## third transition state in the aqueous cleavage of the Si-N bond of Si(NH2)(OH)2-NH2 (a cluster model of silicon nitride) by HF with HCl, 3 further explicit waters, etchant at 1 mol/L, its parts already together, associative path; at this point: 3 H transfers
ωB97M-V/SMD//B3LYP-D4 results
Wiberg bond order between the central Si and the leaving N: 0.44
IAO charge on the central Si atom: 1.87 e
IAO partial charge of the leaving nitrogen atom: -0.78 e

## first activated complex formed when an aqueous H<sub>2</sub>PO<sub>4</sub>⁻ ion breaks the silicon–nitrogen bond of the SiCN model compound Si(CH<sub>3</sub>)(OH)<sub>2</sub>-NHSiH<sub>3</sub>, 3 further explicit waters, etchant at 1 mol/L, associative path; at this point: Si-O forms
ωB97M-V/SMD//B3LYP-D4 results
Wiberg bond order between the central Si and the leaving N: 0.49
IAO charge on the central Si atom: 1.76 e
IAO partial charge of the leaving nitrogen atom: -0.94 e
Wiberg bond order (WBO) of the forming silicon–oxygen bond: 0.16

## fourth transition state in the aqueous cleavage of the Si-N bond of Si(NH2)(OH)2-NH2 (a cluster model of silicon nitride) by two HF, 3 further explicit waters, etchant at 1 mol/L, its parts already together, associative path; at this point: Si-N breaks
ωB97M-V/SMD//B3LYP-D4 results
Wiberg bond order between the central Si and the leaving N: 0.09
IAO charge on the central Si atom: 1.94 e
IAO partial charge of the leaving nitrogen atom: -0.85 e

## TS3 (Si–N bond cleavage by H<sub>3</sub>PO<sub>4</sub>, Si nitride model cluster SiF<sub>3</sub>-NHSiH<sub>3</sub>, aqueous phase), 6 further explicit waters, etchant at 1 mol/L, associative path; at this point: Si-O forms
ωB97M-V/SMD//B3LYP-D4 results
Wiberg bond order between the central Si and the leaving N: 0.50
IAO charge on the central Si atom: 2.00 e
IAO partial charge of the leaving nitrogen atom: -0.95 e
Wiberg bond order (WBO) of the forming silicon–oxygen bond: 0.05

## first transition state in the aqueous cleavage of the Si-N bond of Si(CH3)3-NHSiH3 (a cluster model of SiCN) by F⁻ with NH4⁺, 3 further explicit waters, etchant at 1 mol/L, its parts already together, associative path; at this point: Si-F forms
ωB97M-V/SMD//B3LYP-D4 results
Wiberg bond order between the central Si and the leaving N: 0.53
IAO charge on the central Si atom: 1.48 e
IAO partial charge of the leaving nitrogen atom: -0.95 e
Wiberg bond order (WBO) of the forming silicon–fluorine bond: 0.12

## the fifth intermediate in the aqueous cleavage of the Si-N bond of Si(NH2)2(OH)-NHSiH3 (a cluster model of silicon nitride) by water, 6 further explicit waters, in pure water, associative path; at this point: adduct
ωB97M-V/SMD//B3LYP-D4 results
Wiberg bond order between the central Si and the leaving N: 0.40
IAO charge on the central Si atom: 1.75 e
IAO partial charge of the leaving nitrogen atom: -0.93 e

## TS-1 of the aqueous hydrolytic cleavage of the Si–N bond of Si(NH<sub>2</sub>)<sub>3</sub>–NH<sub>2</sub> (cluster representing Si3N4) by water, 1 further explicit water, in pure water, associative path; at this point: Si-O forms and 2 H transfers
ωB97M-V/SMD//B3LYP-D4 results
Wiberg bond order between the central Si and the leaving N: 0.50
IAO charge on the central Si atom: 1.72 e
IAO partial charge of the leaving nitrogen atom: -0.80 e
Wiberg bond order (WBO) of the forming silicon–oxygen bond: 0.23

## the first transition state in the aqueous cleavage of the Si-N bond of Si(NH2)F2-N(SiH3)2 (a cluster model of silicon nitride) by OH⁻ with N(CH3)4⁺, 3 further explicit waters, etchant at 1 mol/L, its parts already together, associative path; at this point: Si-O forms and H transfer
ωB97M-V/SMD//B3LYP-D4 results
Wiberg bond order between the central Si and the leaving N: 0.78
IAO charge on the central Si atom: 1.92 e
IAO partial charge of the leaving nitrogen atom: -1.34 e
Wiberg bond order (WBO) of the forming silicon–oxygen bond: 0.06